Simulation summary

gas-phase reaction InMe2(OiPr) → InMe(OiPr) + Me by a collision-limit estimate on r2SCAN-D4//PBE0-D3(BJ) (remark: not checked against measurements) -> log10 of an upper bound on the high-pressure rate constant in s⁻¹ (200 °C) -7.6, log10 of an upper bound on the high-pressure rate constant in s⁻¹ (300 °C) -3.2, log10 of an upper bound on the high-pressure rate constant in s⁻¹ (400 °C) -0.1
gas-phase reaction Zr(NMe2)2 → Zr(NMe2) + NMe2 by a collision-limit estimate on ωB97M(2)//PBE0-D3(BJ) (remark: not checked against measurements; a ground state's spin is unsure) -> log10 of an upper bound on the high-pressure rate constant in s⁻¹ (200 °C) -22.1, log10 of an upper bound on the high-pressure rate constant in s⁻¹ (300 °C) -14.9, log10 of an upper bound on the high-pressure rate constant in s⁻¹ (400 °C) -9.8
gas-phase reaction AlCl3(CO) → AlCl3 + CO by a collision-limit estimate on PBE0-D3(BJ) (remark: not checked against measurements) -> log10 of an upper bound on the high-pressure rate constant in s⁻¹ (200 °C) 11.0, log10 of an upper bound on the high-pressure rate constant in s⁻¹ (300 °C) 12.0, log10 of an upper bound on the high-pressure rate constant in s⁻¹ (400 °C) 12.8
gas-phase reaction Si(GeH3)F3 → SiF3 + GeH3 by a collision-limit estimate on CCSD(T)//PBE0-D3(BJ) (remark: not checked against measurements) -> log10 of an upper bound on the high-pressure rate constant in s⁻¹ (200 °C) -18.5, log10 of an upper bound on the high-pressure rate constant in s⁻¹ (300 °C) -12.1, log10 of an upper bound on the high-pressure rate constant in s⁻¹ (400 °C) -7.6
the gas-phase reaction MoF5(NiPr2) → MoF5 + NiPr2 by a collision-limit estimate on ωB97M(2)//PBE0-D3(BJ) (remark: not checked against measurements) -> log10 of an upper bound on the high-pressure rate constant in s⁻¹ (200 °C) -2.5, log10 of an upper bound on the high-pressure rate constant in s⁻¹ (300 °C) 1.5, log10 of an upper bound on the high-pressure rate constant in s⁻¹ (400 °C) 4.3
gas-phase reaction B(NEtMe)3 → B(NEtMe)2 + NEtMe by a collision-limit estimate on r2SCAN-D4//PBE0-D3(BJ) (remark: not checked against measurements) -> log10 of an upper bound on the high-pressure rate constant in s⁻¹ (200 °C) -24.1, log10 of an upper bound on the high-pressure rate constant in s⁻¹ (300 °C) -16.1, log10 of an upper bound on the high-pressure rate constant in s⁻¹ (400 °C) -10.6
gas-phase reaction Hf(OMe)4(SMe2) → Hf(OMe)4 + Me2S by a collision-limit estimate on CCSD(T)//PBE0-D3(BJ) (remark: not checked against measurements; at the collision or kT/h limit) -> log10 of an upper bound on the high-pressure rate constant in s⁻¹ (200 °C) 13.0
gas-phase reaction [La(OEt)3]2 → 2 La(OEt)3 by a collision-limit estimate on ωB97M(2)//PBE0-D3(BJ) (remark: not checked against measurements) -> log10 of an upper bound on the high-pressure rate constant in s⁻¹ (200 °C) -3.1, log10 of an upper bound on the high-pressure rate constant in s⁻¹ (300 °C) 1.3, log10 of an upper bound on the high-pressure rate constant in s⁻¹ (400 °C) 4.5
gas-phase reaction Ru(hfac)2(CO)2 → Ru(hfac)(CO)2 + hfac, hfac: hexafluoroacetylacetonato by a collision-limit estimate on r2SCAN-D4//PBE0-D3(BJ) (remark: not checked against measurements) -> log10 of an upper bound on the high-pressure rate constant in s⁻¹ (200 °C) -15.7, log10 of an upper bound on the high-pressure rate constant in s⁻¹ (300 °C) -9.0, log10 of an upper bound on the high-pressure rate constant in s⁻¹ (400 °C) -4.4
the gas-phase reaction Sc(SiH3)Cl2 → ScCl2 + SiH3 by a collision-limit estimate on ωB97M(2)//PBE0-D3(BJ) (remark: not checked against measurements) -> log10 of an upper bound on the high-pressure rate constant in s⁻¹ (200 °C) -7.9, log10 of an upper bound on the high-pressure rate constant in s⁻¹ (300 °C) -3.5, log10 of an upper bound on the high-pressure rate constant in s⁻¹ (400 °C) -0.5
gas-phase reaction Hf(MeCp)(OtBu)3 → Hf(MeCp)(OtBu)2 + OtBu by a collision-limit estimate on r2SCAN-D4//PBE0-D3(BJ) (remark: not checked against measurements) -> log10 of an upper bound on the high-pressure rate constant in s⁻¹ (200 °C) -29.9, log10 of an upper bound on the high-pressure rate constant in s⁻¹ (300 °C) -21.0, log10 of an upper bound on the high-pressure rate constant in s⁻¹ (400 °C) -14.8
gas-phase reaction TeMeEt → TeMe + Et by a collision-limit estimate on ωB97M-V//PBE0-D3(BJ) (remark: not checked against measurements; spin-orbit coupling is treated only roughly) -> log10 of an upper bound on the high-pressure rate constant in s⁻¹ (200 °C) -4.2, log10 of an upper bound on the high-pressure rate constant in s⁻¹ (300 °C) -0.2, log10 of an upper bound on the high-pressure rate constant in s⁻¹ (400 °C) 2.6
gas-phase reaction AlBr3(C2H4) → AlBr3 + C2H4 by a collision-limit estimate on CCSD(T)//PBE0-D3(BJ) (remark: not checked against measurements; at the collision or kT/h limit) -> log10 of an upper bound on the high-pressure rate constant in s⁻¹ (400 °C) 13.1
the gas-phase reaction Hf(OMe)4 → Hf(OMe)3 + OMe by a collision-limit estimate on PBE0-D3(BJ) (remark: not checked against measurements) -> log10 of an upper bound on the high-pressure rate constant in s⁻¹ (200 °C) -29.9, log10 of an upper bound on the high-pressure rate constant in s⁻¹ (300 °C) -20.9, log10 of an upper bound on the high-pressure rate constant in s⁻¹ (400 °C) -14.6
the gas-phase reaction Ge(NMe2)(OH)3 → Ge(NMe2)(OH)2 + OH by a collision-limit estimate on r2SCAN-D4//PBE0-D3(BJ) (remark: not checked against measurements) -> log10 of an upper bound on the high-pressure rate constant in s⁻¹ (200 °C) -26.1, log10 of an upper bound on the high-pressure rate constant in s⁻¹ (300 °C) -18.4, log10 of an upper bound on the high-pressure rate constant in s⁻¹ (400 °C) -13.0
gas-phase reaction GaH2(NMe2) → GaH2 + NMe2 by a collision-limit estimate on PBE0-D3(BJ) (remark: not checked against measurements) -> log10 of an upper bound on the high-pressure rate constant in s⁻¹ (200 °C) -16.6, log10 of an upper bound on the high-pressure rate constant in s⁻¹ (300 °C) -10.4, log10 of an upper bound on the high-pressure rate constant in s⁻¹ (400 °C) -6.1
gas-phase reaction W(NtBu)2Br2 → W(NtBu)2Br + Br by a collision-limit estimate on r2SCAN-D4//PBE0-D3(BJ) (remark: not checked against measurements) -> log10 of an upper bound on the high-pressure rate constant in s⁻¹ (200 °C) -24.6, log10 of an upper bound on the high-pressure rate constant in s⁻¹ (300 °C) -17.1, log10 of an upper bound on the high-pressure rate constant in s⁻¹ (400 °C) -11.9
the gas-phase reaction PH2I → PH2 + I by a collision-limit estimate on CCSD(T)//PBE0-D3(BJ) (remark: not checked against measurements) -> log10 of an upper bound on the high-pressure rate constant in s⁻¹ (200 °C) -6.6, log10 of an upper bound on the high-pressure rate constant in s⁻¹ (300 °C) -2.7, log10 of an upper bound on the high-pressure rate constant in s⁻¹ (400 °C) 0.1
the gas-phase reaction BMe2(NHMe) → BMe2 + NHMe by a collision-limit estimate on r2SCAN-D4//PBE0-D3(BJ) (remark: not checked against measurements) -> log10 of an upper bound on the high-pressure rate constant in s⁻¹ (200 °C) -36.2, log10 of an upper bound on the high-pressure rate constant in s⁻¹ (300 °C) -26.4, log10 of an upper bound on the high-pressure rate constant in s⁻¹ (400 °C) -19.5
the gas-phase reaction PbEt2 → PbEt + Et by a collision-limit estimate on ωB97M(2)//PBE0-D3(BJ) (remark: not checked against measurements) -> log10 of an upper bound on the high-pressure rate constant in s⁻¹ (200 °C) 1.2, log10 of an upper bound on the high-pressure rate constant in s⁻¹ (300 °C) 4.4, log10 of an upper bound on the high-pressure rate constant in s⁻¹ (400 °C) 6.7
the gas-phase reaction SiMe3(OPh) → SiMe3 + OPh by a collision-limit estimate on PBE0-D3(BJ) (remark: not checked against measurements) -> log10 of an upper bound on the high-pressure rate constant in s⁻¹ (200 °C) -24.6, log10 of an upper bound on the high-pressure rate constant in s⁻¹ (300 °C) -16.9, log10 of an upper bound on the high-pressure rate constant in s⁻¹ (400 °C) -11.4
gas-phase reaction Ir(EtCp)(cod) → Ir(EtCp) + cod, cod: 1,5-cyclooctadiene by a collision-limit estimate on ωB97M(2)//PBE0-D3(BJ) (remark: not checked against measurements) -> log10 of an upper bound on the high-pressure rate constant in s⁻¹ (200 °C) -36.6, log10 of an upper bound on the high-pressure rate constant in s⁻¹ (300 °C) -26.3, log10 of an upper bound on the high-pressure rate constant in s⁻¹ (400 °C) -19.1
gas-phase reaction GaBr3(OMe2) → GaBr3 + Me2O by a collision-limit estimate on ωB97M-V//PBE0-D3(BJ) (remark: not checked against measurements) -> log10 of an upper bound on the high-pressure rate constant in s⁻¹ (200 °C) 7.5, log10 of an upper bound on the high-pressure rate constant in s⁻¹ (300 °C) 9.3, log10 of an upper bound on the high-pressure rate constant in s⁻¹ (400 °C) 10.6
gas-phase reaction Ni(CO)3(NMe3) → Ni(CO)3 + NMe3 by a collision-limit estimate on ωB97M-V//PBE0-D3(BJ) (remark: not checked against measurements; unsure, as CCSD(T) disagrees) -> log10 of an upper bound on the high-pressure rate constant in s⁻¹ (200 °C) 11.5, log10 of an upper bound on the high-pressure rate constant in s⁻¹ (300 °C) 12.8